Within MACE-MPA-0 (machine-learned potential), NaTlI2 (P4/mmm) is found to have a ΔE_f of -1.0 eV per atom.
CaAg2GeO4 (I-42m, tetragonal) was studied in DFT (LDA), where its ΔE_f equals -1.6 eV per atom.
Mg2ZrGeO6 (R3, rhombohedral) was studied in DFT-PBE, where its ΔE_f equals -2.6 eV per atom.
HgGaSe2Br (P2/m) was studied in DFT-PBEsol, where its ΔE_f equals -0.3 eV per atom.
ZnPbO3 (C2/m) was studied in PBE+D3(BJ), where its ΔE_f equals -1.1 eV per atom.
Within PET-MAD-S 1.6 (machine-learned potential), AgPb3 (Pm-3m, cubic) is found to have a ΔE_f of 0.1 eV per atom.
Within PW91, HfN (P63/mmc, hexagonal) (remark: doubtful: it includes the strain energy of another functional's geometry) is found to have a ΔE_f of -1.7 eV per atom. Experimentally, HfN (Fm-3m) has a formation enthalpy of -369.3 kJ/mol (298 K).
Within RPBE, In2Ga2PBi3 (Pmm2) (remark: doubtful: it includes the strain energy of another functional's geometry) is found to have a ΔE_f of 0.0 eV per atom.
Within DFT (LDA), TiP2S6 (Fdd2) (remark: doubtful: it relaxed to a cell whose proportions differ from the given one's by over 8%) is found to have a ΔE_f of -0.7 eV per atom.
CdLaScO4 (I4mm) was studied in DFT-PBEsol, where its ΔE_f equals -2.3 eV per atom.
HfPdTe4 (P2/m, monoclinic) was studied in r²SCAN+rVV10, where its ΔE_f equals -0.6 eV per atom.
Within DFT-PBEsol, rutile WO2 (P42/mnm, tetragonal) is found to have a ΔE_f of -2.0 eV per atom. As measured, WO2 (P21/c) has a formation enthalpy of -580 kJ/mol (298 K).
GeSb2Se2Te2 (I-4m2, tetragonal) was studied in AM05, where its ΔE_f equals -0.1 eV per atom.
LaSbFe2O6 (R32, rhombohedral) was studied in DFT-r2SCAN (remark: doubtful: it includes the strain energy of another functional's geometry), where its ΔE_f equals -2.0 eV per atom.
Within SevenNet-0+D3(BJ) (machine-learned potential), Li3Cl2F (I4/mmm, tetragonal) is found to have a ΔE_f of -2.3 eV per atom.
HfGeO4 (R-3m, rhombohedral) was studied in DFT-PBEsol, where its ΔE_f equals -2.3 eV per atom.
PbZnSe2 (R3m, rhombohedral) was studied in rev-vdW-DF2, where its ΔE_f equals -0.5 eV per atom.
AlB5N6 (R32) was studied in PET-OMat-S (machine-learned potential) (remark: doubtful: it includes the strain energy of another functional's geometry), where its ΔE_f equals -1.1 eV per atom.
Ti2SSe3 (P3m1) was studied in rev-vdW-DF2, where its ΔE_f equals -1.3 eV per atom.
Mn7PbO12 (Im-3, cubic) was studied in PBE+U, where its ΔE_f equals -1.9 eV per atom.
LiSr2CBr (P4/mmm) was studied in DFT-PBEsol (remark: doubtful: it includes the strain energy of another functional's geometry), where its ΔE_f equals -0.4 eV per atom.
Within MACE-MPA-0+D3(BJ) (machine-learned potential), Cu2InScO4 (P-31m) is found to have a ΔE_f of -1.9 eV per atom.
WCrO6 (P4cc, tetragonal) was studied in DFT-r2SCAN, where its ΔE_f equals -1.8 eV per atom.
In2SbAs (Pmm2) was studied in PET-OMAD-S+D3(BJ) (machine-learned potential), where its ΔE_f equals 0.0 eV per atom.